{"formula": "UAsS", "sg": "I4/mmm", "case": "neutral point defect V_As, vs. pure elements, 30 atoms/cell", "xc": "hybrid DFT (HSE06)", "remark": "doubtful: it includes the strain energy of another functional's geometry", "formation energy [eV]": 0.76}
{"formula": "Mo3Nb2", "sg": "R-3m", "case": "neutral point defect V_Nb, supercell size: 35 atoms, chemical potential limit: Nb-rich", "xc": "r2SCAN+rVV10+SOC", "remark": "doubtful: it includes the strain energy of another functional's geometry", "formation energy [eV]": 4.57}
{"formula": "ordered Hf0.75Zr0.25S1.75Se0.25", "sg": "P3m1", "case": "neutral point defect V_S (site 3 of 7), vs. pure elements, 36 atoms/cell", "xc": "r2SCAN+D3(BJ)", "formation energy [eV]": 3.92}
{"formula": "W3Rh5", "sg": "Amm2", "case": "neutral Rh vacancy (site 2 of 3), 32-atom cell, W-rich", "xc": "DFT (PBEsol)", "formation energy [eV]": 2.76}
{"formula": "Ge10Si5C", "sg": "P1", "case": "neutral point defect V_Ge (site 4 of 10), vs. pure elements, 32 atoms/cell", "xc": "hybrid DFT (HSE06)", "remark": "doubtful: it includes the strain energy of another functional's geometry", "formation energy [eV]": 2.45}
{"formula": "Pd3Pt3Ti2", "sg": "P63/mmc", "case": "neutral point defect Pt_Pd, vs. pure elements, 48 atoms/cell", "xc": "optB88-vdW", "remark": "doubtful: it includes the strain energy of another functional's geometry", "formation energy [eV]": -0.22}
{"formula": "ordered Cd0.875Zn0.125S0.75Se0.25", "sg": "P3m1", "case": "neutral point defect V_S (site 6 of 6), vs. pure elements, 48 atoms/cell", "xc": "PET-MAD-S 1.6 (machine-learned potential)", "formation energy [eV]": 3.05}
{"formula": "Zn4AuIr2", "sg": "Cmmm", "case": "neutral point defect V_Zn (11-fold site), vs. pure elements, 28 atoms/cell", "xc": "DFT (r2SCAN)", "formation energy [eV]": 2.26}
{"formula": "HfNb2VN4", "sg": "P3m1", "case": "neutral N interstitial, 32-atom cell, from the pure elements", "xc": "hybrid DFT (HSE06)", "remark": "doubtful: it includes the strain energy of another functional's geometry", "formation energy [eV]": 4.52}
{"formula": "Cd3Pb3S5Se", "sg": "P1", "case": "neutral point defect Pb_S (site 3 of 5), vs. pure elements, 24 atoms/cell", "xc": "DFT (PBEsol)", "formation energy [eV]": 3.15}
{"formula": "Y3AsTe2", "sg": "P-3m1", "case": "neutral As vacancy, 54-atom cell, from the pure elements", "xc": "hybrid DFT (HSE06)", "remark": "doubtful: it includes the strain energy of another functional's geometry", "formation energy [eV]": 4.36}
{"formula": "Al2Ti", "sg": "I4/mmm", "case": "neutral point defect V_Al, supercell size: 27 atoms, chemical potential limit: Ti-rich", "xc": "DFT (r2SCAN)", "formation energy [eV]": 1.22}
{"formula": "Sn4Ni2Pd", "sg": "R-3m", "case": "neutral point defect Sn_i, vs. pure elements, 28 atoms/cell", "xc": "PET-OMAD-S (machine-learned potential)", "formation energy [eV]": 1.14}
{"formula": "Ge2Si", "sg": "P21", "case": "neutral point defect V_Si (site 1 of 2), supercell size: 24 atoms, chemical potential limit: Si-rich", "xc": "PET-OMat-S (machine-learned potential)", "formation energy [eV]": 1.74}
{"formula": "ordered In0.25Al0.75P0.625As0.375", "sg": "P3m1", "case": "neutral point defect V_In (next to 4 P), vs. pure elements, 64 atoms/cell", "xc": "MACE-MPA-0 (machine-learned potential)", "formation energy [eV]": 2.92}
{"formula": "MoTa2N3", "sg": "P-6m2", "case": "neutral point defect Mo_Ta, vs. pure elements, 24 atoms/cell", "xc": "DFT (r2SCAN)", "formation energy [eV]": 1.58}
{"formula": "ordered W0.25Mo0.75S1.5Se0.5", "sg": "Imm2", "case": "neutral point defect H_i, vs. pure elements, 24 atoms/cell", "xc": "DFT-LDA", "remark": "doubtful: it includes the strain energy of another functional's geometry", "formation energy [eV]": 0.84}
{"formula": "SnRu", "sg": "Pm-3m", "case": "neutral point defect V_Sn, supercell size: 32 atoms, chemical potential limit: Sn-rich", "xc": "DFT (r2SCAN)", "remark": "doubtful", "formation energy [eV]": 1.20}
{"formula": "AuPd14Zr", "sg": "P4/mmm", "case": "neutral point defect Au_Pd (site 5 of 5), vs. pure elements, 32 atoms/cell", "xc": "DFT (PBEsol)", "formation energy [eV]": -0.08}
{"formula": "FeZr2Si2", "sg": "C2/m", "case": "neutral point defect Fe_Si (9-fold site), vs. pure elements, 30 atoms/cell", "xc": "DFT-LDA", "remark": "doubtful: it includes the strain energy of another functional's geometry", "formation energy [eV]": 2.92}
{"formula": "Al5Co", "sg": "I4/mcm", "case": "neutral point defect Co_Al (9-fold site), supercell size: 24 atoms, chemical potential limit: Co-rich", "xc": "PET-OMat-S (machine-learned potential)", "formation energy [eV]": 0.09}
{"formula": "Sn3Ge4", "sg": "P-1", "case": "neutral Sn vacancy (site 3 of 3), 28-atom cell, Ge-rich", "xc": "PET-OMat-S (machine-learned potential)", "formation energy [eV]": 1.79}
{"formula": "GaIn6PAs6", "sg": "P1", "case": "neutral point defect Ga_As (site 3 of 6), vs. pure elements, 42 atoms/cell", "xc": "hybrid DFT (HSE06)", "remark": "doubtful: it includes the strain energy of another functional's geometry", "formation energy [eV]": 2.41}
{"formula": "Hf4MoC3N2", "sg": "R-3m", "case": "neutral C vacancy (next to 6 Hf), 30-atom cell, from the pure elements", "xc": "hybrid DFT (HSE06)", "remark": "doubtful: it includes the strain energy of another functional's geometry", "formation energy [eV]": 2.58}
{"formula": "AgSe2O5", "sg": "P-1", "case": "neutral point defect V_O (site 5 of 5), vs. pure elements, 32 atoms/cell", "xc": "r2SCAN+D3(BJ)", "remark": "doubtful: it includes the strain energy of another functional's geometry", "formation energy [eV]": 1.63}
{"formula": "RuMo3", "sg": "Pm-3n", "case": "neutral point defect V_Ru, supercell size: 32 atoms, chemical potential limit: Ru-rich", "xc": "DFT (PBEsol)", "formation energy [eV]": 3.00}
{"formula": "Fr2RbGaF6", "sg": "Fm-3m", "case": "neutral Rb-on-Fr antisite, 30-atom cell, from the pure elements", "xc": "DFT (r2SCAN)", "formation energy [eV]": 0.09}
{"formula": "WNbTa2S8", "sg": "Pmm2", "case": "neutral point defect W_Ta (site 2 of 2), vs. pure elements, 24 atoms/cell", "xc": "rVV10", "formation energy [eV]": 0.80}
{"formula": "Al8PAs5Sb2", "sg": "Cm", "case": "neutral Sb vacancy (site 1 of 2), 48-atom cell, from the pure elements", "xc": "DFT (PBEsol)", "formation energy [eV]": 2.45}
{"formula": "Ti4RuNi3Si4", "sg": "Pm", "case": "neutral Si vacancy (site 4 of 4), 24-atom cell, from the pure elements", "xc": "TM", "remark": "doubtful: it includes the strain energy of another functional's geometry", "formation energy [eV]": 4.13}
{"formula": "Nb4ZnAlC2", "sg": "P-6m2", "case": "neutral Zn-on-C antisite, 32-atom cell, from the pure elements", "xc": "PET-OMAD-S (machine-learned potential)", "formation energy [eV]": 5.30}
{"formula": "Ga2Au2Sb", "sg": "P63/mmc", "case": "neutral point defect V_Sb, vs. pure elements, 30 atoms/cell", "xc": "r2SCAN+SOC", "formation energy [eV]": 0.53}